Computed values

formula, symmetry, system, functional, remark, result, observed
2H-SnS2, P-3m1, +1.2% shear strain between [1-100] and [11-20], TASK, doubtful, harmonic mean of the directional hole effective masses 1.683 mₑ, -
Bi2KRbCs4, "P-62m, No. 189", -, DFT-PBEsol, -, E_form -0.39 eV per atom, -
Cu2TiIn3O6, "C2/m, No. 12", -, MACE-MPA-0 (machine-learned potential), -, lowest optical-branch frequency at the BZ center (negative for an imaginary mode) -95.96 cm^-1, -
GaRhPu, "P-62m, No. 189", -, DFT-PBEsol, not the ground state, a-axis lattice constant 6.929 angstrom; unit cell dimension c 3.948 angstrom; density ρ 12.64 g/cm^3; mean distance to the closest neighbouring atom 2.704 angstrom, -
CaPb3Ge2O8, C2, -0.5% uniaxial strain along [010], r²SCAN+SOC, doubtful, harmonic mean of the directional hole effective masses 1.927 mₑ, -
B2 PdCu, Pm-3m, -, DFT-r2SCAN, -, a-axis lattice constant 2.984 angstrom; density ρ 10.63 g/cm^3; mean distance to the closest neighbouring atom 2.584 angstrom; shortest interatomic distance involving Pd 2.584 angstrom, a = 2.99 Å (CsCl type)
La4PtO8, Cmmm, on the lattice of La4NiO8, DFT-r2SCAN, -, calculated bandgap energy 1.88 eV, -
AlN, -, +2.25% [11-20]/[1-100] shear strain, HISS, -, effective mass of electrons 0.33 mₑ, -
C4H8N3O4As, "P1, No. 1", -, rVV10, -, E_form -0.54 eV per atom, -
Ge3SSe3Te2, P3m1, -, rev-vdW-DF2, -, average DOS within approximately ±0.2 eV of the Fermi level 0.515 states/eV per atom, -
Ga3In3P5As, "P3m1, No. 156", uniaxial strain ε = +1% along [1-100], DFT-PBEsol, -, strain energy per atom 0.696 meV per atom; axial stress under uniaxial loading (tensile positive) 1.011 GPa, -
Pb2FeTaO6, P4/mmm, -, TPSS, not the ground state; doubtful: it includes the strain energy of another functional's geometry, E_form -1.79 eV per atom, -
Sn3GaPt2Ca2, "Cm, No. 8", at a pressure of 1.5 GPa, DFT-r2SCAN, -, average DOS within approximately ±0.2 eV of the Fermi level 0.287 states/eV per atom, -
Ga7N2P2As3, Cm, -, DFT-PBEsol, doubtful: the gap is so narrow that the bands may be inverted, effective mass of electrons 0.05 mₑ, -
ZrHf4S8Te2, "C2/m, No. 12", at a pressure of 1.5 GPa, vdW-DF, -, average DOS within approximately ±0.4 eV of the Fermi level 0.188 states/eV per atom, -
LuIn2Ga2N5, Immm, -, DFT-HSE06, -, calculated direct band gap 1.742 eV, -